According to HSE06, the (100) surface plane of AgAl (space group P4/nmm, tetragonal) (8.6 Å film) (remark: doubtful: it includes the strain energy of another functional's geometry) has a γ_surf of 1.01 J/m².
At the MACE-MPA-0 (machine-learned potential) level, the (10-11) surface of PdCu2Sn4 (space group R-3m) (7.3 Å film) shows a γ_surf of 0.52 J/m².
At the HSE06 level, the (11-20) surface of Tl2MnSnCl6 (space group R-3) (14.8 Å film) (remark: not the ground state) shows a γ_surf of 0.07 J/m².
According to PBEsol, the (0001) surface plane of FeCuO3 (space group R-3, rhombohedral) (13.6 Å film) (remark: not the ground state) has a γ_surf of 0.52 J/m².
According to SOGGA, the (001) surface of NbWMo2C2 (space group P21) (6.1 Å film) (remark: doubtful: it includes the strain energy of another functional's geometry) has a γ_surf of 3.69 J/m².
According to MS0, the (110) surface plane of TiNb2Ru3 (space group P4/mmm, tetragonal) (10.7 Å film) (remark: doubtful: it includes the strain energy of another functional's geometry) has a γ_surf of 2.47 J/m².
According to MACE-MPA-0+D3(BJ) (machine-learned potential), the (100) surface of Li2AgAsS4 (space group I-42m) (8.3 Å film) has a γ_surf of 0.72 J/m².
At the HSE12s level, the (100) surface of TaW5 (space group C2/m) (4.8 Å film) (remark: doubtful: it includes the strain energy of another functional's geometry) shows a γ_surf of 4.89 J/m².